Calculations on a neutral S monovacancy (site 4 of 4) in CaB2S4 (Cc) (vs. pure elements, 42 atoms/cell) with DFT (LDA) (remark: doubtful: it includes the strain energy of another functional's geometry) yield an E_form of 1.89 eV. Calculations on a neutral Ag monovacancy (14-fold site) in Sc5Ag4Al (P4/mmm) (vs. pure elements, 40 atoms/cell) with DFT-PBEsol yield an E_form of 1.56 eV. Calculations on a neutral O interstitial defect in V3Zn2N (P4132) (vs. pure elements, 24 atoms/cell) with hybrid DFT (HSE06) (remark: doubtful: it includes the strain energy of another functional's geometry) yield an E_form of 0.03 eV. With DFT (r2SCAN), we obtain for a neutral In vacancy (site 1 of 4) in In4TeS3 (Pm) (32-atom cell, from the pure elements) an E_form of 3.44 eV. With DFT (LDA), we obtain for a neutral Ge monovacancy (4-fold site) in Ru3Ge7 (Im-3m) (40-atom supercell, Ge-rich conditions) (remark: doubtful: it includes the strain energy of another functional's geometry) an E_form of 2.59 eV. With DFT (r2SCAN), we obtain for a neutral Se-on-Po antisite defect in Ba3Se2Po (P-3m1) (vs. pure elements, 24 atoms/cell) an E_form of -0.97 eV. Calculations on a neutral Ni vacancy in IrNiGe2Si2 (R-3m) (24-atom cell, from the pure elements) with DFT (LDA) (remark: doubtful: it includes the strain energy of another functional's geometry) yield an E_form of 1.98 eV. Calculations on a neutral Li-on-Th antisite defect in Li2ThTl2S4 (C2/m) (vs. pure elements, 36 atoms/cell) with DFT-PBEsol (remark: doubtful) yield an E_form of 6.86 eV. Calculations on a neutral N monovacancy (next to 1 In, 3 Sc and 2 Y) in YSc2InN4 (C2/m) (vs. pure elements, 32 atoms/cell) with optPBE-vdW (remark: doubtful: it includes the strain energy of another functional's geometry) yield an E_form of 3.08 eV. Calculations on a neutral N vacancy (site 2 of 2) in Sc10Ge4N3 (I4/mmm) (34-atom cell, from the pure elements) with DFT (r2SCAN) yield an E_form of 4.69 eV. Calculations on a neutral Pd interstitial in PdAu2Sn2 (C2/c) (vs. pure elements, 30 atoms/cell) with BEEF-vdW (remark: doubtful: it includes the strain energy of another functional's geometry) yield an E_form of 0.99 eV. Calculations on a neutral P-on-S antisite in a sheet of YZnPS (32-atom cell, from the pure elements) with r2SCAN+D3(BJ) yield an E_form of 3.55 eV. Calculations on a neutral Ag monovacancy in Li2CaAg2As2 (R-3m) (vs. pure elements, 28 atoms/cell) with hybrid DFT (HSE06) (remark: doubtful: it includes the strain energy of another functional's geometry) yield an E_form of 0.52 eV. With DFT (r2SCAN), we obtain for a neutral Al interstitial in YbAl2Ge2 (P-3m1) (vs. pure elements, 30 atoms/cell) an E_form of 1.98 eV. With DFT-PBEsol, we obtain for a neutral In-on-Co antisite defect in InCoTiS3 (P21/m) (vs. pure elements, 36 atoms/cell) an E_form of 1.82 eV. With r2SCAN+SOC, we obtain for a neutral Zr monovacancy (site 3 of 3) in Zr5TiN6 (C2/m) (vs. pure elements, 36 atoms/cell) (remark: doubtful: it includes the strain energy of another functional's geometry) an E_form of 2.68 eV. With DFT-PBEsol, we obtain for a neutral Fe-on-Cu antisite in FePtCu (Imm2) (27-atom cell, from the pure elements) an E_form of 0.25 eV. Calculations on a neutral Fe monovacancy in FeCo7 (Fm-3m) (32-atom supercell, Fe-rich conditions) with TM (remark: doubtful: it includes the strain energy of another functional's geometry) yield an E_form of 2.49 eV. With optB88-vdW, we obtain for a neutral Mo-on-Hf antisite in HfMoSb (I4/mmm) (30-atom cell, from the pure elements) (remark: doubtful: it includes the strain energy of another functional's geometry) an E_form of 1.82 eV. With DFT-PBEsol, we obtain for a neutral Mn monovacancy in TiMn2Sb (Fm-3m) (vs. pure elements, 32 atoms/cell) an E_form of 0.41 eV. Calculations on a neutral Zr-on-Cu antisite defect in CsCuZrSe3 (Cmcm) (vs. pure elements, 36 atoms/cell) with DFT (r2SCAN) yield an E_form of -0.22 eV. Calculations on a neutral Te monovacancy in Ti3Te2 (I4/mmm) (45-atom supercell, Ti-rich conditions) with r2SCAN+D3(BJ) yield an E_form of 1.26 eV. Calculations on a neutral Sn monovacancy (site 2 of 3) in Au2Cu3InSn6 (P-3m1) (vs. pure elements, 36 atoms/cell) with DFT-PBEsol (remark: doubtful) yield an E_form of 1.33 eV. With DFT (r2SCAN), we obtain for a neutral Zn monovacancy (12-fold site) in LaPt4Zn6 (P-6m2) (vs. pure elements, 33 atoms/cell) (remark: doubtful) an E_form of 1.61 eV. Calculations on a neutral Pt monovacancy in Ba2Pt6BSb (R-3m) (vs. pure elements, 30 atoms/cell) with MACE-MPA-0 (machine-learned potential) yield an E_form of 0.41 eV. Calculations on a neutral N monovacancy (site 3 of 6) in In7N6As (P1) (vs. pure elements, 28 atoms/cell) with DFT (r2SCAN) yield an E_form of 1.60 eV. Calculations on a neutral S monovacancy in HgSnS (P-1) (vs. pure elements, 36 atoms/cell) with hybrid DFT (HSE06) (remark: doubtful: it includes the strain energy of another functional's geometry) yield an E_form of 1.47 eV. Calculations on a neutral Al-on-Sb antisite (next to 2 Al and 2 In) in In3AlSb4 (C2) (48-atom cell, from the pure elements) with DFT-PBEsol (remark: doubtful) yield an E_form of 1.79 eV. With hybrid DFT (HSE06), we obtain for a neutral K monovacancy in KBe4As3 (P4/mmm) (vs. pure elements, 32 atoms/cell) (remark: doubtful: it includes the strain energy of another functional's geometry) an E_form of 2.18 eV. With DFT (LDA), we obtain for a neutral La vacancy in LaAl2Si2 (P-3m1) (45-atom cell, from the pure elements) (remark: doubtful: it includes the strain energy of another functional's geometry) an E_form of 3.66 eV. Calculations on a neutral Fe-on-Co antisite defect (8-fold site) in Fe2Co3 (I4/mmm) (25-atom supercell, Fe-rich conditions) with hybrid DFT (HSE06) (remark: doubtful: it includes the strain energy of another functional's geometry) yield an E_form of 0.38 eV. Calculations on a neutral N interstitial in Mg3Ir2PtIn3 (P-62m) (27-atom cell, from the pure elements) with DFT (r2SCAN) yield an E_form of 1.13 eV.